We ran ωB97X-D3(BJ) on gaseous V(O)H3⁻ (doublet, anion of: trihydridooxovanadium) and found that its internuclear separation R(V–O) is 1.584 Å, its smallest vanadium–hydrogen internuclear separation (central atom to ligand) is 1.677 Å, its longest V–H distance from the central atom to a ligand is 1.741 Å, its H-V-H bond angle (min.) is 100 °, its widest angle at vanadium between two V–H bonds is 118 ° and its θ$_{min}$(H–V–O) is 104 °.
We ran ωB97X-D3(BJ) on gaseous V(OMe)4 (name: tetramethoxovanadium) and found that its V–O distance (center to ligand) is 1.772 Å, its O-V-O bond angle (min.) is 107 ° and its widest angle at vanadium between two V–O bonds is 111 °.
We ran ωB97X-D3(BJ) on gaseous V(O)H2 (name: dihydridooxovanadium) and found that its internuclear separation R(V–O) is 1.545 Å, its V–H distance (center to ligand) is 1.649 Å, its bond angle ∠(H–V–H) is 105 ° and its hydrogen–vanadium–oxygen angle is 107 °.
We ran ωB97X-D3(BJ) on gaseous V(OiPr)3⁻ (quartet, anion of: triisopropoxovanadium) and found that its V–O distance (center to ligand) is 1.915 Å, its O-V-O bond angle (min.) is 119 ° and its widest angle at vanadium between two V–O bonds is 120 °.
When the fifth transition state in the aqueous cleavage of the V-O bond of VO(OH)2-OVO(OH)2 (a cluster model of V2O5) by H2O2 (keeping its O-O bond) (3 further explicit waters, etchant at 1 mol/L, a path on which the metal first binds the new group; at this point: V-O breaks) is calculated with B3LYP-D4/C-PCM, the V-O bond distance (bond to the leaving group) is 2.886 Å and the magnitude of the unstable-mode frequency is 79 1/cm.
We ran ωB97X-D3(BJ) on gaseous VO(NH2) (name: amidooxovanadium) and found that its internuclear separation R(V–O) is 1.585 Å, its internuclear separation R(V–N) is 1.933 Å and its nitrogen–vanadium–oxygen angle is 139 °.
We ran ωB97X-D3(BJ) on gaseous V(OMe)4⁻ (triplet, anion of: tetramethoxovanadium) and found that its V–O distance (center to ligand) is 1.888 Å, its O-V-O bond angle (min.) is 106 ° and its widest angle at vanadium between two V–O bonds is 115 °.
We ran B3LYP-D4/C-PCM on the first transition state in the aqueous cleavage of the V-O bond of VO(OH)2-OVO(OH)2 (a cluster model of V2O5) by HF with H3O⁺ (3 further explicit waters, etchant at 1 mol/L, its parts already together, a path on which the metal first binds the new group; at this point: V-F forms and H transfer) and found that its V-O bond distance (bond to the leaving group) is 1.809 Å, its magnitude of the unstable-mode frequency is 152 1/cm, its incipient V–F bond length is 2.253 Å and its ∠(forming bond, bond to LG) is 79 °.